According to PBEsol, CuNiSr2 (P63/mmc) has a density of states within about 0.2 eV of the Fermi level of 0.753 states/eV per atom, a shear modulus (Hill average) of 11.03 GPa, a Young's modulus (Hill average) of 29.04 GPa, an elastic constant C11 of 63.43 GPa, an elastic constant C12 of 26.04 GPa and an elastic constant C13 of 10.93 GPa.
According to HSE06, CoCu2(001) (P2/m) (18.5 Å thick film) has a density of states within about 0.2 eV of the Fermi level of 0.256 states/eV per atom, a spin polarisation near the Fermi level of -11.69 % and a largest spin moment on one atom of 2.221 μB.
According to r2SCAN, CoPt3Ni2 (C2/m) has a density of states within about 0.2 eV of the Fermi level of 0.904 states/eV per atom, a spin polarisation near the Fermi level of -64.85 % and a largest spin moment on one atom of 2.155 μB.
At the r²SCAN+SOC level, Pd5Pt (C2/m) shows a density of states within about 0.2 eV of the Fermi level of 1.871 states/eV per atom.
At the PBEsol level, Al4Cu(110) (I4/mmm) (8.0 Å thick film) (remark: doubtful) shows a density of states within about 0.2 eV of the Fermi level of 0.346 states/eV per atom.
According to HISS, HfScZn2 (Fm-3m) has a density of states within about 0.2 eV of the Fermi level of 0.530 states/eV per atom and a mean Fermi velocity of 3.999 10⁵ m/s.
At the HSE06 level, Al2PdTi3(100) (Cmmm) (7.6 Å thick film) shows a density of states within about 0.2 eV of the Fermi level of 0.753 states/eV per atom.
At the PBEsol level, AgVZr(110) (P4/nmm) (8.6 Å thick film) shows a density of states within about 0.2 eV of the Fermi level of 1.148 states/eV per atom.
At the r2SCAN level, an ultrathin sheet of Co3NiO8 (R-3m) (layer count 2) shows a density of states within about 0.2 eV of the Fermi level of 0.502 states/eV per atom, a spin polarisation near the Fermi level of -98.84 % and a largest spin moment on one atom of 0.740 μB.
At the HSEsol level, Se5SrY4 (C2/m) shows a density of states within about 0.2 eV of the Fermi level of 0.338 states/eV per atom.
According to rev-vdW-DF2, B2MoSc(010) (Amm2) (6.5 Å thick film) has a density of states within about 0.2 eV of the Fermi level of 0.696 states/eV per atom.
At the LDA level, Cu2S4V (P-42m) shows a density of states within about 0.2 eV of the Fermi level of 0.720 states/eV per atom, a shear modulus (Hill average) of 10.60 GPa, a Young's modulus (Hill average) of 28.82 GPa, an elastic constant C11 of 115.8 GPa, an elastic constant C12 of 18.60 GPa and an elastic constant C13 of 15.82 GPa.